ScNi4Pt [Cmmm] / r2SCAN (remark: doubtful: the cell and its end members may not have kept one structure) / energy of mixing from ScNi5 and ScPt5 in the P6/mmm structure -58.22 meV/atom